First-principles data

C13H10N4O5 (C2), at 2 GPa by r2SCAN+D3(BJ) -> longest center-to-vertex distance in the O coordination polyhedron 1.234 angstrom, (V − V_0)/V_0 -8.559 %
Sn3O4 (P21/c), -0.75% uniaxial strain along [001] by r2SCAN+rVV10 -> longest center-to-vertex distance in the O coordination polyhedron 2.113 angstrom, ⟨ε_⊥⟩ 0.336 %